Computed values

Calculations on an In atom (bonded to 6 O; 2.85 Å from the defect) at interstitial H (charge +1; as a hydroxyl; nearest metals Zn at 2.7 Å, In at 2.7 Å, In at 2.9 Å, Zn at 3.0 Å and In at 3.2 Å) in amorphous In-Zn oxide (In:Zn = 2:1) with HSE06 on r2SCAN geometries (remark: such values missed their lab check, which had only other elements; a learned potential made the glass) yield a C_Q(¹¹⁵In) of 204 MHz.
With r2SCAN meta-GGA, we obtain for an In atom (bonded to 6 O; 3.59 Å from the defect) at an O vacancy holding two H (charge 0; as two H on metals; the missing O was bonded to 1 In, 1 Ga and 1 Zn; nearest metals Zn at 1.9 Å, Ga at 1.9 Å, In at 2.3 Å, Zn at 3.4 Å and Zn at 3.5 Å) in amorphous In-Ga-Zn-O (In:Ga:Zn = 5:1:6) (remark: such values missed their lab check, which had only other elements; a learned potential made the glass) a C_Q(¹¹⁵In) of -298 MHz and an electric field gradient asymmetry parameter of 0.70.